ordered RuCl2.5I0.5 in Amm2, no. 38, Mn substitutional on Ru, site fraction 1/8 / PET-OMat-S (machine-learned potential) (remark: doubtful: it includes the strain energy of another functional's geometry) / substitutional energy -1.39 eV
Na2BiSbO4 in C2, F substituting for O (3-fold site), 1 in 16 / TM (remark: doubtful: it includes the strain energy of another functional's geometry) / substitutional energy -0.54 eV